Computed values

rVV10 predicts that Hf2Zr2S3Se5 (P3m1) (+3% biaxial strain in the (0001) plane) (remark: without LO-TO splitting) has a highest-frequency Γ mode without LO–TO splitting of 285 cm⁻¹.
PET-OMAD-S (machine-learned potential) gives trigonal Ga5InN6 (P3m1) a volume per atom of 12.0 Å3/atom.